Simulation summary

Ca2SnSe4 (Pbam), (010)-oriented surface, film thickness 17.5 Å
functional: TASK
ionization potential: 5.34 eV

Sr7Au3 (P63mc), neutral Sr vacancy (site 3 of 3), 40-atom cell
functional: DFT (r2SCAN)
density of states within about 0.4 eV of the Fermi level: 0.756 states/eV per atom

RhAl3 (Cmcm)
functional: DFT (r2SCAN)
density of states within about 0.4 eV of the Fermi level: 0.183 states/eV per atom

Ca3Mg2Ag (P4/mmm), neutral Ca vacancy (13-fold site), 24-atom cell, from the pure elements
functional: PET-OMat-S (machine-learned potential)
formation energy: 1.04 eV

Ca3Pd2Au7 (C2/m), sodium substituting for calcium (20-fold site), 1 in every 9 substituted
functional: DFT-PBEsol
substitution energy: 1.61 eV

TaNi (P4/mmm), neutral carbon interstitial defect, 32-atom supercell
functional: DFT (r2SCAN)
density of states within about 0.4 eV of the Fermi level: 0.850 states/eV per atom

CsTlTaCl6 (P3m1)
functional: DFT-PBEsol
density of states within about 0.4 eV of the Fermi level: 0.740 states/eV per atom
shear modulus (Hill average): 5.80 GPa
Young's modulus (Hill average): 14.83 GPa
highest zone-centre vibration of the computed cell: 339.2 cm⁻¹
Poisson's ratio (Hill average): 0.278
longitudinal speed of sound in a polycrystal: 1.987 km/s

AgAuS2 (C2/m), (010) surface, 5.4 Å film
functional: DFT-PBEsol
density of states within about 0.2 eV of the Fermi level: 0.781 states/eV per atom

Sc3Zr (P-6m2), hafnium substituting for zirconium, 1 in every 9 substituted
functional: DFT-PBEsol
density of states within about 0.4 eV of the Fermi level: 1.575 states/eV per atom

Sr4Zn (I4/mmm), neutral zinc self-interstitial, Zn-rich case, periodic cell with 25 atoms
functional: r²SCAN+rVV10
formation energy: 0.17 eV

Ba2ZrRuO6 (Fm-3m)
functional: PBEsol+DMFT
largest lasting moment of a d shell in the paramagnet: 1.689 μB
largest instantaneous moment of a d shell: 2.049 μB

SrZn3Ga9 (C2/m)
functional: DFT-PBEsol
formation energy: -0.11 eV per atom

HfWSi2C4 (P3m1), (11-20)-oriented surface, film thickness 8.0 Å
functional: DFT-PBEsol
work function: 4.02 eV

Nb5Ge (Cmmm), (010)-oriented surface, film thickness 13.5 Å
functional: vdW-DF
density of states within about 0.2 eV of the Fermi level: 1.131 states/eV per atom

TiAuAl2 (P4/mmm), zirconium substituting for titanium, 25% Zr doping
functional: PBEsol+DMFT
largest lasting moment of a d shell in the paramagnet: 0.183 μB
largest instantaneous moment of a d shell: 1.672 μB

D022 vanadium trialuminide, arsenic substituting for vanadium, 1 in every 9 substituted
functional: DFT (r2SCAN)
substitution energy: 3.41 eV

Ti4SnSiN2 (P-6m2), O substituting for N, 1 in 8
functional: DFT (r2SCAN)
lattice constant a: 3.050 Å
lattice constant c: 13.19 Å
mean distance from the doped site to its 6 nearest neighbours: 2.144 Å
change in volume per atom: 0.043 %

Ti5In3 (Cmmm), neutral In vacancy (next to 2 In and 10 Ti), 32-atom cell
functional: DFT (r2SCAN)
mean outward shift of the defect site's first shell of neighbours: -0.035 Å
largest shift of a host atom: 0.225 Å

ordered Ba0.5Sr0.5WO4 (I-4m2), (100)-oriented surface, film thickness 11.8 Å
functional: vdW-DF3-opt1
electron affinity: 2.89 eV

cinnabar-type CdTe (P3121), Ga substituting for Cd, 1 in 12
functional: hybrid DFT (HSE06)
computed widest gap near the Fermi level: 0.441 eV
computed gap between filled and empty levels: 0.000 eV
observed: undoped CdTe (phase not stated): band gap 1.5 eV (unstressed)

Sc2Ru3In (Cmmm)
functional: r²SCAN+D3(BJ)-ATM
volume: 16.2 Å³ per atom

Sr5CaSeTe5 (Cm)
functional: hybrid DFT (HSE06)
volume: 35.6 Å³ per atom

Pt2Cu5Ge (Pbam), (100)-oriented surface, film thickness 7.9 Å
functional: hybrid DFT (HSE06)
work function: 4.51 eV

IrCo2Ga (F-43m), (110)-oriented surface, film thickness 8.2 Å
functional: r²SCAN+rVV10
net magnetic moment: 1.04 μB per atom